crystal, system, functional, remark, result
one H2O molecule on a suspended pristine bilayer of hexagonal SiO2, in its well within the opening, r2SCAN+rVV10, -, "COM–sheet midplane separation 0.47 Å; acute angle between the line from the molecule's O to the mean of its H and the sheet's normal 60 degrees; molecular Bader charge -0.01 e; nearest H–O distance (H in the molecule, O in the sheet) 2.21 Å; nearest H–Si distance (H in the molecule, Si in the sheet) 2.73 Å; nearest O–Si distance (O in the molecule, Si in the sheet) 3.15 Å"
one O2 molecule on free-standing pristine graphene, dissociated and chemisorbed, r2SCAN+rVV10, "bonds of the sheet break open; one such state, which may not be the lowest", "COM–sheet midplane separation 0.00 Å; Bader charge of the molecule's atoms together -2.24 e; nearest O–C distance (O in the molecule, C in the sheet) 1.23 Å; O-O distance between the molecule's formerly bonded atoms 3.601 Å; maximum displacement magnitude u_max among sheet atoms 0.92 Å; total magnetization 0.00 μB"